Relaxed structures from a DFT study of randomly placed Pd atoms on Cu sites in CuAl2 (I4/mcm); 11.9 per 100 lattice sites, or 36% of the Cu sites

They can include metastable forms, forms that only their symmetry keeps from distorting, and reference structures, such as a clean host or a free molecule. Many lattices were held, and may come from another functional. Learned potentials proposed many of the starting structures, and made any amorphous part.

A periodic cell (140 Al, 45 Cu and 25 Pd atoms), relaxed in PBEsol with the lattice free:
210
Lattice="-12.0635 -6.0097 4.8849 -6.0457 12.02 -4.9177 -3.0643 -9.0847 -12.4134" pbc="T T T"
Pd -9.096 2.952 -15.968
Al -8.142 -1.032 -14.892
Al -10.059 0.891 -14.786
Cu -12.125 -0.056 -13.691
Pd -9.111 -3.09 -13.648
Cu -9.093 2.968 -13.477
Al -19.128 -2.127 -12.47
Al -16.076 -1.02 -12.459
Al -4.022 -7.027 -12.377
Al -14.172 -5.119 -12.438
Al -8.143 -5.126 -12.36
Al -17.18 -4.016 -12.393
Al -11.173 -4.028 -12.43
Al -5.105 -4.025 -12.397
Al -13.074 -2.107 -12.421
Al -7.037 -2.121 -12.446
Al -10.066 -1.016 -12.422
Al -14.168 0.903 -12.406
Al -8.151 0.904 -12.383
Al -11.163 2.009 -12.364
Al -7.043 3.925 -12.267
Pd -9.106 -9.073 -11.306
Cu -12.121 -6.071 -11.259
Cu -6.066 -0.05 -11.324
Cu -18.148 -6.075 -11.181
Cu -6.079 -6.071 -11.153
Cu -15.127 -3.067 -11.187
Pd -12.113 -0.054 -11.157
Cu -9.083 -3.049 -11.132
Cu -9.107 2.97 -11.09
Al -5.107 -2.109 -10.058
Al -10.025 -11.138 -9.998
Al -13.097 -10.023 -9.995
Al -7.02 -10.026 -9.985
Al -17.182 -8.129 -9.984
Al -11.158 -8.124 -10.024
Al -14.185 -7.021 -10.023
Al -8.112 -7.01 -9.957
Al -16.099 -5.088 -9.975
Al -10.054 -5.105 -10.015
Al -4.04 -5.092 -9.971
Al -13.067 -4.013 -10.025
Al -17.163 -2.09 -9.967
Al -8.146 -0.983 -10.017
Al -7.051 2.024 -9.969
Al -5.111 -8.105 -9.856
Al -19.088 -4.005 -9.918
Al -7.031 -4.031 -9.936
Al -11.144 -2.099 -9.921
Al -14.181 -0.999 -9.935
Al -16.103 0.915 -9.902
Al -10.066 0.93 -9.887
Al -13.065 2.012 -9.869
Al -11.139 3.946 -9.876
Al -8.162 5.022 -9.796
Cu -12.11 -6.061 -8.872
Pd -6.06 -0.049 -8.861
Cu -12.102 -12.084 -8.841
Cu -15.132 -9.071 -8.774
Cu -18.151 -6.064 -8.793
Cu -15.102 -3.053 -8.759
Cu -9.085 -3.049 -8.753
Pd -9.078 -9.065 -8.743
Cu -6.055 -6.057 -8.697
Pd -18.159 -0.052 -8.686
Cu -9.089 2.964 -8.651
Cu -12.111 -0.033 -8.632
Pd -15.12 2.952 -8.535
Cu -6.089 5.984 -8.481
Al -14.181 -11.109 -7.575
Al -13.077 -8.116 -7.596
Al -16.075 -7.02 -7.596
Al -14.163 -5.102 -7.573
Al -17.177 -3.994 -7.579
Al -11.137 -4.006 -7.582
Al -3.988 -0.981 -7.566
Al -11.141 -10.01 -7.533
Al -7.017 -8.087 -7.459
Al -10.021 -6.984 -7.544
Al -8.089 -5.086 -7.505
Al -5.11 -4.02 -7.516
Al -13.068 -2.088 -7.495
Al -7.01 -2.089 -7.545
Al -16.095 -1.001 -7.459
Al -10.034 -0.983 -7.512
Al -8.108 0.929 -7.485
Al -5.101 2.023 -7.496
Al -4.038 -6.999 -7.403
Al -2.093 -5.111 -7.444
Al -14.159 0.887 -7.366
Al -11.124 2.022 -7.425
Al -13.046 3.939 -7.394
Al -7.044 3.919 -7.378
Al -10.052 5.001 -7.441
Al -7.012 9.93 -7.375
Al -17.199 2.01 -7.349
Al -8.139 6.926 -7.298
Pd -12.11 -12.08 -6.379
Pd -12.096 -6.061 -6.373
Cu -9.083 -3.03 -6.374
Cu -15.12 -9.057 -6.334
Cu -15.127 -3.052 -6.35
Pd -3.058 -3.033 -6.318
Cu -12.075 -0.033 -6.258
Pd -6.032 -0.023 -6.267
Cu -12.083 5.972 -6.258
Pd -9.083 -9.044 -6.192
Cu -6.077 -6.049 -6.217
Cu -9.087 2.976 -6.193
Pd -18.135 -0.034 -6.068
Cu -15.095 2.96 -6.101
Cu -6.044 5.976 -6.121
Cu -9.066 9.001 -6.056
Al -13.058 -10.016 -5.094
Al -14.125 -7.016 -5.08
Al -16.046 -5.098 -5.146
Al -10.046 -5.092 -5.083
Al -13.056 -4.008 -5.081
Al -7.009 -3.996 -5.071
Al -11.138 -2.091 -5.069
Al -8.106 -0.98 -5.067
Al -14.174 -12.997 -5.001
Al -11.139 -8.087 -4.967
Al -4.028 -5.069 -5.003
Al -17.17 -2.106 -4.964
Al -5.086 -2.08 -4.986
Al -14.121 -1.01 -5.04
Al -2.095 -1.001 -4.965
Al -10.029 0.941 -4.978
Al -3.986 0.938 -4.962
Al -7.038 2.029 -4.991
Al -11.121 3.927 -4.977
Al -8.102 -6.996 -4.949
Al -16.06 0.896 -4.856
Al -19.114 2.037 -4.944
Al -13.033 2.018 -4.935
Al -17.16 3.928 -4.92
Al -5.102 3.926 -4.928
Al -14.125 5.026 -4.939
Al -8.105 5.01 -4.95
Al -10.015 6.941 -4.944
Al -6.999 8.049 -4.902
Cu -15.118 -9.067 -3.938
Pd -9.068 -3.044 -3.875
Cu -6.049 -6.034 -3.758
Pd -15.09 -3.041 -3.809
Pd -12.075 -6.029 -3.713
Pd -3.038 -3.053 -3.652
Pd -12.078 -0.047 -3.725
Pd -6.065 -0.013 -3.692
Cu -9.069 2.99 -3.737
Pd -3.031 3.01 -3.669
Pd -12.063 5.989 -3.719
Cu -6.057 5.999 -3.748
Cu -9.04 9.002 -3.665
Pd -15.104 2.979 -3.638
Al -13.054 -8.093 -2.575
Al -14.134 -5.076 -2.505
Al -8.095 -5.076 -2.54
Al -11.102 -3.988 -2.497
Al -5.095 -3.991 -2.459
Al -13.037 -2.095 -2.476
Al -7.028 -2.095 -2.53
Al -16.059 -0.986 -2.491
Al -10.027 -1 -2.501
Al -3.988 -0.986 -2.456
Al -8.141 0.95 -2.502
Al -11.116 2.025 -2.485
Al -7.039 3.95 -2.501
Al -10.019 5.038 -2.477
Al -16.052 5.061 -2.472
Al -3.98 5.071 -2.451
Al -14.118 6.945 -2.469
Al -8.106 6.956 -2.468
Al -11.099 8.037 -2.453
Al -10.019 -6.987 -2.433
Al -14.125 0.934 -2.404
Al -2.094 0.945 -2.449
Al -17.146 2.025 -2.386
Al -5.084 2.052 -2.441
Al -13.02 3.942 -2.409
Cu -15.11 -3.021 -1.296
Cu -6.044 -0.023 -1.289
Cu -9.081 2.996 -1.284
Cu -12.087 -6.044 -1.218
Pd -9.056 -3.025 -1.218
Cu -12.084 -0.021 -1.197
Cu -12.065 6.008 -1.179
Cu -15.075 3.009 -1.137
Cu -3.027 3.014 -1.139
Al -13.055 -3.975 -0.06
Al -6.979 -3.987 -0.052
Al -7.016 2.077 -0.093
Al -10.013 -5.09 -0.022
Al -11.125 -2.064 0.005
Al -5.062 -2.082 -0.006
Al -14.134 -0.956 -0.037
Al -8.137 -0.938 -0.045
Al -16.057 0.957 0.003
Al -10.043 0.973 -0.041
Al -3.946 0.951 -0.019
Al -13.028 2.04 0.015
Al -17.148 3.969 0.019
Al -2.041 -0.963 0.051
Cu -12.088 -6.021 1.123
Cu -12.075 0.001 1.204
Cu -9.05 -3.009 1.255
Al -11.122 -3.957 2.387
Al -13.036 -2.036 2.462
Pd -12.085 -6.015 3.602

A periodic cell (140 Al, 45 Cu and 25 Pd atoms), relaxed in PBEsol with the lattice free:
210
Lattice="-3.0481 -3.0512 -12.329 -3.0372 -15.1039 2.4259 -15.0677 2.9988 2.4368" pbc="T T T"
Cu -6.079 -6.091 -11.092
Cu -9.067 -3.041 -11.129
Pd -3.08 -3.068 -10.999
Al -8.151 -13.058 -9.891
Al -10.066 -11.162 -9.908
Al -7.029 -10.04 -9.934
Al -11.147 -8.168 -9.947
Al -5.118 -8.111 -9.861
Al -8.108 -7.033 -9.892
Al -9.995 -5.104 -9.945
Al -13.018 -4.01 -9.927
Al -7.036 -4.036 -9.894
Al -11.096 -2.107 -9.931
Al -14.133 -0.996 -9.899
Al -7.033 -16.078 -9.811
Al -4.025 -5.13 -9.796
Al -5.139 -2.127 -9.768
Cu -12.105 -12.125 -8.687
Pd -6.083 -12.087 -8.675
Pd -15.117 -9.106 -8.72
Pd -9.088 -9.086 -8.663
Pd -18.133 -6.092 -8.697
Cu -12.074 -6.081 -8.749
Cu -15.085 -3.067 -8.7
Cu -9.052 -3.065 -8.683
Cu -9.108 -15.146 -8.583
Cu -6.064 -6.062 -8.645
Cu -3.06 -3.044 -8.489
Al -13.042 -14.165 -7.499
Al -16.05 -13.076 -7.479
Al -10.05 -13.066 -7.45
Al -20.194 -11.151 -7.477
Al -14.136 -11.166 -7.453
Al -13.029 -8.174 -7.491
Al -19.104 -8.144 -7.481
Al -16.057 -7.038 -7.452
Al -9.984 -7.021 -7.451
Al -14.144 -5.117 -7.492
Al -11.099 -4.007 -7.503
Al -9.984 -1 -7.465
Al -11.158 -16.11 -7.438
Al -5.145 -16.095 -7.36
Al -19.108 -14.201 -7.401
Al -7.036 -14.16 -7.425
Al -8.14 -11.144 -7.402
Al -11.113 -10.087 -7.425
Al -17.174 -10.049 -7.449
Al -5.134 -10.016 -7.416
Al -7.038 -8.104 -7.41
Al -4.016 -6.996 -7.424
Al -8.098 -5.086 -7.445
Al -17.159 -4.025 -7.444
Al -5.11 -4.016 -7.368
Al -13.034 -2.115 -7.443
Al -7.022 -2.089 -7.428
Al -16.063 -0.997 -7.367
Pd -15.091 -15.161 -6.271
Pd -12.072 -6.09 -6.32
Cu -9.085 -15.126 -6.241
Pd -18.132 -12.115 -6.207
Cu -12.074 -12.123 -6.233
Cu -6.078 -12.107 -6.188
Pd -15.092 -9.094 -6.178
Cu -18.121 -6.078 -6.208
Cu -6.067 -6.065 -6.213
Pd -15.108 -3.067 -6.183
Cu -9.07 -3.042 -6.235
Cu -12.068 -0.025 -6.24
Cu -9.065 -9.087 -6.127
Cu -3.053 -3.047 -6.096
Al -17.177 -14.204 -5.02
Al -11.127 -14.175 -5.008
Al -5.133 -14.168 -4.976
Al -14.133 -13.073 -5.036
Al -8.131 -13.072 -4.973
Al -10.032 -11.149 -4.979
Al -13.024 -10.056 -4.959
Al -19.081 -10.043 -4.977
Al -11.119 -8.142 -4.971
Al -14.127 -7.033 -4.953
Al -8.116 -7.016 -4.972
Al -10.016 -5.095 -5.026
Al -13.034 -4.024 -4.979
Al -7.006 -3.992 -5.022
Al -11.106 -2.107 -5.026
Al -14.156 -0.991 -4.979
Al -8.101 -0.996 -4.955
Al -7.031 -16.096 -4.925
Al -16.061 -11.163 -4.943
Al -4.019 -11.117 -4.928
Al -7.026 -10.042 -4.949
Al -17.157 -8.143 -4.93
Al -5.118 -8.113 -4.942
Al -16.043 -5.124 -4.928
Al -4.005 -5.089 -4.94
Al -17.155 -2.097 -4.881
Al -5.096 -2.092 -4.869
Al -16.075 0.91 -4.912
Cu -18.141 -12.142 -3.759
Cu -12.089 -12.125 -3.826
Cu -6.053 -6.047 -3.821
Cu -9.037 -3.047 -3.8
Pd -12.074 -0.05 -3.798
Pd -9.086 -15.146 -3.726
Pd -6.068 -12.094 -3.705
Cu -9.061 -9.088 -3.726
Pd -18.13 -6.062 -3.725
Pd -12.057 -6.072 -3.725
Cu -15.098 -3.033 -3.655
Cu -3.038 -3.046 -3.668
Pd -15.101 -9.107 -3.618
Cu -3.055 -9.065 -3.636
Al -13.034 -14.174 -2.578
Al -16.06 -13.075 -2.568
Al -8.097 -5.099 -2.585
Al -11.112 -3.972 -2.569
Al -5.117 -16.095 -2.452
Al -7.031 -14.178 -2.461
Al -10.021 -13.067 -2.525
Al -4.008 -13.065 -2.452
Al -14.127 -11.178 -2.491
Al -8.134 -11.139 -2.478
Al -11.083 -10.082 -2.524
Al -17.19 -10.037 -2.481
Al -5.12 -10.022 -2.457
Al -12.995 -8.168 -2.474
Al -7.026 -8.106 -2.536
Al -9.988 -7.034 -2.509
Al -3.988 -6.991 -2.515
Al -14.155 -5.112 -2.514
Al -2.084 -5.074 -2.463
Al -17.163 -4.008 -2.463
Al -5.087 -3.99 -2.511
Al -13.042 -2.065 -2.477
Al -6.996 -2.069 -2.517
Al -16.058 -0.986 -2.457
Al -10.003 -0.983 -2.543
Al -14.126 0.927 -2.461
Al -16.071 -7.019 -2.436
Al -1.008 -2.085 -2.386
Al -4 -1.01 -2.439
Cu -9.058 -3.042 -1.402
Pd -18.118 -12.12 -1.319
Pd -12.069 -12.122 -1.284
Cu -9.054 -9.084 -1.279
Cu -3.056 -9.055 -1.252
Cu -12.082 -6.055 -1.326
Pd -6.049 -6.052 -1.303
Cu -15.096 -3.055 -1.272
Cu -9.069 -15.113 -1.2
Cu -6.073 -12.11 -1.236
Cu -15.089 -9.089 -1.211
Cu -3.045 -3.03 -1.214
Pd -12.051 -0.006 -1.177
Cu -6.024 -0.023 -1.23
Al -14.137 -13.073 -0.054
Al -11.09 -8.147 -0.082
Al -5.111 -8.125 -0.054
Al -14.157 -7.008 -0.063
Al -8.102 -7.042 -0.053
Al -2.085 -6.985 -0.058
Al -9.975 -5.1 -0.149
Al -13.02 -3.97 -0.097
Al -6.967 -3.963 -0.116
Al -11.091 -2.084 -0.056
Al -8.057 -0.981 -0.078
Al -11.116 -14.183 -0.013
Al -5.144 -14.188 0.046
Al -8.122 -13.06 0.001
Al -16.064 -11.178 -0.004
Al -10.004 -11.133 -0.041
Al -4.01 -11.112 -0.028
Al -13.009 -10.052 -0.019
Al -7.023 -10.042 -0.03
Al -17.184 -8.132 -0.007
Al -16.082 -5.08 -0.041
Al -3.989 -5.076 -0.024
Al -1.002 -3.987 -0.033
Al -5.068 -2.06 0.01
Al -14.135 -0.973 -0.014
Al -9.976 0.925 0.021
Al -2.096 -0.989 0.055
Cu -3.046 -9.049 1.133
Pd -12.053 -6.058 1.059
Cu -15.084 -3.028 1.115
Pd -9.016 -3.039 1.12
Cu -12.053 -12.123 1.225
Pd -6.039 -12.098 1.247
Pd -15.101 -9.089 1.219
Cu -9.047 -9.084 1.181
Cu -6.039 -6.055 1.178
Pd -18.144 -12.123 1.294
Cu -12.072 -0.011 1.297
Al -14.136 -5.102 2.35
Al -11.098 -3.993 2.347
Al -9.986 -13.058 2.399
Al -14.126 -11.154 2.427
Al -8.1 -11.112 2.448
Al -11.084 -10.038 2.394
Al -13.009 -8.131 2.398
Al -16.051 -7.005 2.413
Al -10.003 -7.037 2.378
Al -13.023 -2.082 2.411
Al -7.019 -14.157 2.462
Al -16.055 -13.062 2.502
Al -17.163 -10.043 2.485
Al -14.143 0.911 2.502
Cu -12.062 -12.091 3.566
Cu -18.113 -12.117 3.733
Cu -15.08 -9.093 3.67

A periodic cell (140 Al, 45 Cu and 25 Pd atoms), relaxed in PBEsol with the lattice free:
210
Lattice="12.0216 -6.0315 -0.004 -3.024 -9.0765 12.3139 -3.0306 -9.1059 -12.3373" pbc="T T T"
Cu 8.982 -15.146 -10.948
Al 3.932 -13.084 -9.854
Al 2.032 -11.171 -9.864
Al 6.924 -14.173 -9.802
Al -0.976 -10.069 -9.849
Cu 2.996 -15.133 -8.656
Cu 8.98 -15.126 -8.587
Pd -0.035 -12.125 -8.636
Cu 5.987 -12.109 -8.569
Cu 2.994 -9.111 -8.557
Al 6.939 -16.108 -7.418
Al -0.988 -14.175 -7.383
Al 5.031 -14.168 -7.426
Al 2.021 -13.078 -7.41
Al 8.046 -13.065 -7.394
Al -2.095 -11.167 -7.374
Al 3.933 -11.164 -7.385
Al 0.925 -10.068 -7.381
Al 6.954 -10.054 -7.379
Al -0.977 -8.132 -7.374
Pd 5.963 -18.167 -6.19
Cu 2.97 -15.138 -6.245
Cu 5.998 -12.111 -6.194
Cu -3.025 -9.093 -6.191
Cu 2.974 -9.093 -6.183
Cu -0.028 -12.106 -6.111
Cu -0.006 -6.067 -6.111
Al 2.026 -17.208 -5.018
Al 8.031 -17.181 -4.964
Al 5.045 -16.08 -5.003
Al 0.924 -14.163 -4.983
Al 6.941 -14.163 -4.995
Al 3.933 -13.065 -5.032
Al 2.018 -11.153 -4.951
Al 8.047 -11.131 -4.976
Al -0.991 -10.067 -4.952
Al 5.043 -10.045 -4.999
Al 0.925 -8.147 -4.972
Al -2.084 -7.035 -4.979
Al -0.956 -3.995 -4.954
Al 6.903 -20.218 -4.902
Al -0.967 -16.097 -4.933
Al -2.087 -13.058 -4.894
Al 6.962 -8.129 -4.909
Al 3.926 -7.018 -4.925
Cu 2.988 -15.127 -3.878
Cu 8.985 -15.124 -3.809
Cu 5.99 -12.098 -3.817
Cu 2.986 -9.096 -3.817
Cu 9.035 -9.079 -3.773
Cu -0.032 -6.072 -3.78
Cu 6.001 -18.149 -3.675
Cu -3.055 -15.148 -3.668
Cu -0.032 -12.116 -3.712
Al 3.924 -17.209 -2.581
Al 0.896 -16.08 -2.564
Al 5.031 -14.152 -2.608
Al 2.02 -13.062 -2.565
Al 8.047 -13.059 -2.567
Al 3.939 -11.14 -2.578
Al -0.984 -8.126 -2.55
Al 2.056 -7.007 -2.574
Al 5.005 -20.213 -2.49
Al 2.018 -19.144 -2.487
Al -2.101 -17.236 -2.461
Al 6.93 -16.08 -2.534
Al -0.991 -14.145 -2.468
Al -3.984 -13.08 -2.462
Al -2.067 -11.15 -2.517
Al 9.95 -11.123 -2.529
Al 0.933 -10.062 -2.536
Al 6.977 -10.059 -2.547
Al 5.072 -8.136 -2.468
Al 0.961 -3.997 -2.489
Al -5.121 -16.128 -2.431
Al 11.061 -8.101 -2.446
Al 8.072 -6.997 -2.442
Al 3.951 -5.074 -2.404
Pd 2.972 -15.153 -1.406
Cu 2.959 -21.196 -1.303
Cu 5.961 -18.163 -1.317
Pd 8.987 -15.127 -1.287
Cu -0.018 -12.103 -1.28
Pd 5.978 -12.102 -1.3
Pd 2.993 -9.067 -1.334
Pd 0.009 -6.069 -1.298
Cu -0.027 -18.173 -1.246
Pd -3.041 -15.162 -1.214
Pd 8.991 -9.06 -1.239
Cu 3.014 -3.022 -1.237
Cu 6.008 -6.037 -1.123
Al 2.026 -17.2 -0.052
Al 5.023 -16.096 -0.07
Al 0.934 -14.154 -0.088
Al 3.919 -13.078 -0.071
Al 5.026 -22.143 0.042
Al 0.922 -20.227 -0.025
Al 6.909 -20.215 -0.009
Al -2.091 -19.154 -0.044
Al 3.921 -19.135 -0.048
Al 8.019 -17.179 -0.048
Al -0.968 -16.088 0.014
Al 6.93 -14.168 -0.037
Al -2.074 -13.068 -0.017
Al 2.026 -11.133 -0.049
Al 8.037 -11.131 -0.001
Al -0.966 -10.054 -0.045
Al 5.036 -10.036 -0.017
Al 0.946 -8.138 -0.021
Al -2.063 -7.029 -0.043
Al 3.958 -7.03 0.035
Al 2.07 -5.081 -0.04
Al 8.056 -5.067 0.03
Al -0.963 -3.999 -0.017
Al 5.067 -3.977 0.018
Al -3.998 -17.223 0.093
Al 6.95 -8.113 0.052
Al 9.941 -7.004 0.087
Al 0.953 -2.08 0.066
Cu -0.025 -12.115 1.135
Pd 2.966 -21.195 1.226
Pd -0.051 -18.166 1.243
Pd 5.978 -18.144 1.209
Cu -3.056 -15.133 1.25
Pd 2.97 -15.123 1.2
Cu 5.98 -12.1 1.197
Cu -3.023 -9.085 1.224
Cu 0.001 -6.052 1.163
Cu 3.015 -3.022 1.165
Pd 2.989 -9.098 1.306
Cu 9.023 -9.076 1.283
Cu 6.01 -6.051 1.259
Al 6.923 -16.089 2.438
Al -0.978 -14.178 2.433
Al 8.027 -13.058 2.406
Al -2.062 -11.161 2.386
Al 9.952 -11.138 2.42
Al 6.94 -10.021 2.443
Al -0.95 -8.13 2.379
Al 2.092 -6.987 2.448
Al 3.982 -5.06 2.441
Al 0.957 -3.968 2.394
Al 5.007 -20.199 2.478
Al 2.018 -19.13 2.501
Al -2.098 -17.215 2.489
Al 3.918 -17.196 2.484
Al -5.122 -16.106 2.511
Al 0.926 -16.115 2.497
Al 5.021 -14.15 2.471
Al -3.993 -13.054 2.484
Al 2.017 -13.082 2.452
Al 3.914 -11.165 2.5
Al 0.93 -10.075 2.464
Al 5.05 -8.084 2.501
Al 11.06 -8.092 2.521
Al 8.052 -7.007 2.455
Cu -3.02 -9.094 3.555
Cu 8.997 -9.065 3.639
Pd 0.005 -6.049 3.609
Cu 5.963 -18.154 3.747
Pd -3.042 -15.14 3.716
Pd -0.03 -12.126 3.689
Pd 5.994 -12.077 3.707
Pd 2.982 -15.143 3.795
Cu 2.998 -9.067 3.779
Al 8.03 -17.197 4.859
Al -0.98 -16.111 4.946
Al 6.937 -14.155 4.885
Al 8.053 -11.136 4.941
Al -0.94 -10.05 4.874
Al 0.936 -8.091 4.929
Al 6.952 -8.089 4.877
Al -2.054 -7.013 4.852
Al 3.962 -6.996 4.907
Al -0.964 -3.989 4.907
Al 6.936 -20.205 4.951
Al 2.008 -17.207 4.978
Al 5.054 -16.096 4.974
Al 0.916 -14.171 5.006
Al -2.07 -13.079 4.97
Al 3.946 -13.057 5.003
Al 2.02 -11.142 4.96
Al 5.054 -10.035 4.974
Pd -3.013 -9.096 6.016
Cu 5.978 -18.155 6.146
Cu 2.987 -9.073 6.107
Cu 2.983 -15.133 6.227
Cu -0.006 -12.113 6.238
Cu 5.984 -12.105 6.246
Pd -0.007 -6.036 6.23
Al 6.95 -16.09 7.333
Al -0.986 -14.152 7.415
Al 5.051 -14.165 7.441
Al 8.049 -13.064 7.376
Al -2.069 -11.151 7.38
Al 3.944 -11.139 7.402
Al 0.933 -10.051 7.4
Al 6.956 -10.037 7.426
Al -0.966 -8.134 7.384
Al 2.033 -13.055 7.453
Cu -0.034 -12.106 8.648
Cu 6.006 -12.093 8.642
Pd -3.025 -9.088 8.625
Pd 2.995 -9.06 8.604
Pd 2.973 -15.142 8.684
Al 6.95 -14.152 9.883
Al 3.943 -13.063 9.888
Al 2.022 -11.134 9.852
Al -0.981 -10.057 9.891
Pd 8.989 -15.114 11.228
